Simulation summary

- orthorhombic Ca-La-Cu compound CaLaCu10 in Pmmm, #47: r²SCAN La quadrupolar coupling magnitude 51.3 MHz, frequency of the uppermost La NQR line 11.0 MHz
- tetragonal Ba-Ag-Zn-Al compound Ba2Ag4Zn3Al in P-4m2, #115: r²SCAN Al quadrupolar coupling magnitude 2.11 MHz, frequency of the uppermost Al NQR line 0.633 MHz
- orthorhombic BiMg4SbN in Cmcm, #63: r²SCAN Sb quadrupolar coupling magnitude 46.3 MHz, frequency of the uppermost Sb NQR line 13.0 MHz, principal EFG component V_zz at the N site -0.18 ×10²¹ V/m², N-site field-gradient asymmetry parameter 0.16, N quadrupolar coupling magnitude 0.090 MHz, frequency of the uppermost N NQR line 0.071 MHz
- orthorhombic lanthanum bismuth antimonide (LaBiSb) in Cmcm, #63: r²SCAN+rVV10 Bi quadrupolar coupling magnitude 913 MHz, frequency of the uppermost Bi NQR line 147 MHz, principal EFG component V_zz at the Sb site -34.0 ×10²¹ V/m², Sb-site field-gradient asymmetry parameter 0.03, Sb quadrupolar coupling magnitude 446 MHz, frequency of the uppermost Sb NQR line 134 MHz
- monoclinic C5H5Ag2Cl2NS in P2_1/c, #14: r²SCAN+rVV10 S quadrupolar coupling magnitude 27.5 MHz, frequency of the uppermost S NQR line 14.0 MHz
- monoclinic CsBC2F8 in P2_1/m, #11: r²SCAN B quadrupolar coupling magnitude 1.18 MHz, frequency of the uppermost B NQR line 0.655 MHz
- orthorhombic MnRbP3O9 in Pnma, #62: r²SCAN+U Mn quadrupolar coupling magnitude 5.52 MHz, frequency of the uppermost Mn NQR line 1.53 MHz
- trigonal calcium zirconium ruthenium oxide (CaZrRuO6) in P-31c, #163: r²SCAN Zr quadrupolar coupling magnitude 23.3 MHz, frequency of the uppermost Zr NQR line 6.99 MHz, principal EFG component V_zz at the Ru site 3.52 ×10²¹ V/m², Ru-site field-gradient asymmetry parameter 0.00, Ru quadrupolar coupling magnitude 39.1 MHz, frequency of the uppermost Ru NQR line 11.7 MHz